At the rVV10 level, SnZrMoSe6 (R3) shows an incompressibility of 31 GPa.
According to r2SCAN, KGaTe2 (I4/mcm) has a hole effective mass (harmonic mean over directions) of 0.603 m₀.
According to r2SCAN, GaZnTiHf (I-4m2) has a cell volume per atom of 16.6 A^3/atom.
At the rVV10+SOC level, VSeCl (C2/m) shows a N(E) within ~0.2 eV of E_F of 0.530 states/eV per atom, a maximum site-projected spin moment of 0.380 Bohr magnetons and a magnitude of the largest atomic orbital magnetic moment of 0.012 Bohr magnetons.
According to PET-OMAD-S+D3(BJ) (machine-learned potential), ScSbSe3 (P21/m) (+2% uniaxial strain along [100], other dimensions held) (remark: without LO-TO splitting) has a highest optical phonon frequency at Γ of 266 cm^-1.
At the r2SCAN+D3(BJ)-ATM level, Zn2MgTe3 (Imm2) shows a heat of formation of -0.70 eV per atom.
According to r2SCAN, InScLiCa (F-43m) (on the lattice of CaMgScIn) has a mean nearest-neighbour (NN) spacing of 3.203 angstrom and an average Li-site bond length (8 nearest neighbors) of 3.203 angstrom.
At the PBEsol level, Zr2Ta (Cmmm) shows a cell volume per atom of 20.3 A^3/atom.
According to PBEsol, Al2Ga4P5Sb (P3m1) has an incompressibility of 76 GPa.
According to r2SCAN, Ta3Mo5 (Fmmm) has a heat of formation of -0.11 eV per atom.
According to PBEsol, ordered Mg0.4Cd0.6Se (I-4m2) (-0.5% biaxial strain in the (001) plane) (remark: doubtful) has a one-third of the trace of the high-frequency dielectric tensor of 6.291 and a n_avg (long-wavelength limit, mean over directions) of 2.508.
At the TM level, Cs3PS3 (R3m) (-1.5% uniaxial strain along [1-100]) shows a cell volume per atom of 32.2 A^3/atom.
According to r2SCAN, Cu2GaAlS4 (I-42m) has a unit-cell edge length a of 5.249 angstrom, a cell length c of 10.70 angstrom, a mass density of 3.964 g cm⁻³ and a mean nearest-neighbour (NN) spacing of 2.282 angstrom.
According to r2SCAN, SnGeC3Si (Cm) (remark: doubtful: the cell and its end members may not have kept one structure) has an enthalpy of mixing ΔH_mix from the Cm end members SnGe4Si and SnC4Si of 41.89 meV/atom.
According to PBEsol, ordered Ga0.2Al0.8N (R3m) has a heat of formation of -1.27 eV per atom.
At the r2SCAN level, Pt3NiLa4Si4 (C2) (at 1.5 GPa) shows a cell volume per atom of 21.5 A^3/atom.